With GLLB-SC, we obtain for Pb3STe2 [Immm] (+1.5% biaxial strain in the (010) plane) (remark: doubtful) a mean electron mass of 0.18 m_e.

With PBEsol, we obtain for ordered In0.5Ga0.5N [Pmc2_1] a mean electron mass of 0.07 m_e.

Calculations on LaAlSiO [P63mc] with mTASK yield a mean electron mass of 0.29 m_e.

Calculations on AlCrF6 [R-3] with HLE16 yield a mean electron mass of 4.22 m_e.

With r²SCAN+D3(BJ), we obtain for O2SnZn [P2_1/m] a mean electron mass of 0.37 m_e.

Calculations on C12H12N2Te2 [P-1] (at 3 GPa) with r²SCAN+D3(BJ)-ATM yield a mean electron mass of 0.90 m_e.

With MGGAC, we obtain for C2H4P4 [Cc] (under an applied pressure of 1.5 GPa) a mean electron mass of 0.95 m_e.

Calculations on hexagonal WO3 [P6/mmm] (+2% biaxial strain in the (11-20) plane) with LAK yield a mean electron mass of 0.31 m_e. Experiment gives unstrained WO3 (P21/c) an electron mass of 0.9 m_e (298 K, approximate value).

With r²SCAN+D3(BJ), we obtain for C4H12I4N2 [P-1] (at 9 GPa) a mean electron mass of 0.69 m_e.

With r2SCAN, we obtain for NaBiTi2O6 [C2/m] a mean electron mass of 1.61 m_e.

With r2SCAN, we obtain for O2Si [Cc] a mean electron mass of 0.55 m_e. In the lab, O2Si (amorphous) shows an electron mass of 0.5 m_e (film, tunnelling effective mass, thermally grown thin oxide, Fowler-Nordheim tunnelling).

With r2SCAN, we obtain for AlGa4InN6 [Pmm2] a mean electron mass of 0.18 m_e.

With PBEsol, we obtain for KLu2NbO6 [P2_1/c] a mean electron mass of 1.30 m_e.

Calculations on CaO3Ti [P4mm] with rev-vdW-DF2 yield a mean electron mass of 0.63 m_e.

Calculations on CsO3Ta [Pm-3m] with HSE06 yield a mean electron mass of 0.42 m_e.

Calculations on HfPtS6Ti [Cm] with r2SCAN (remark: doubtful) yield a mean electron mass of 0.78 m_e.

With r²SCAN+D3(BJ), we obtain for Al2Cl2SSe [Pm] (+2.4% uniaxial strain parallel to [010]) (remark: doubtful) a mean electron mass of 0.42 m_e.

Calculations on AlGa2In3P3Sb3 [P31m] with LAK yield a mean electron mass of 0.12 m_e.

Calculations on CO2 [P42/mnm] (at 2 GPa) with r²SCAN+rVV10 yield a mean electron mass of 0.82 m_e.

With r2SCAN, we obtain for Hf2Zr2S7Se [P3m1] (+2% uniaxial strain along [0001], other dimensions held) a mean electron mass of 0.68 m_e.

Calculations on AsCaO6Sb [P312] with r2SCAN yield a mean electron mass of 0.43 m_e.

With mTASK, we obtain for CTe2 [Pnma] a mean electron mass of 0.93 m_e.

With HSE06, we obtain for Na2NbO4Tl [I-42m] ((110)-plane biaxial strain: +2%) a mean electron mass of 0.65 m_e.

With vdW-DF-C09, we obtain for CdI2-type HfS2 (-1% uniaxial strain parallel to [0001]) a mean electron mass of 0.52 m_e.

With r²SCAN+D3(BJ)-ATM, we obtain for Al2N7Sc3Y2 [R3m] a mean electron mass of 0.31 m_e.

Calculations on Ge2PbS3 [P-3m1] with TASK yield a mean electron mass of 0.15 m_e.

Calculations on CdCu2S3SeSi [P1] with LDA yield a mean electron mass of 0.16 m_e.

Calculations on Pt2S3Se3Sn [P3m1] ((0001)-plane biaxial strain: -2.4%) with rVV10 yield a mean electron mass of 0.49 m_e.

Calculations on C6H4BClF3AsO2 [C2/c] with rVV10 yield a mean electron mass of 3.31 m_e.

Calculations on ordered Al0.5Ga0.5Te [Cm] ((001)-plane biaxial strain: +1.5%) with HSE06+D3 (remark: doubtful) yield a mean electron mass of 0.28 m_e.

With PBEsol, we obtain for an ultrathin sheet of C3NH5Br (remark: doubtful: two programs disagree under PBEsol) a mean electron mass of 6.73 m_e.

Calculations on H2La2STe [P-3m1] (+3% strain along [1-100], no Poisson relaxation) with HSE06 yield a mean electron mass of 0.32 m_e.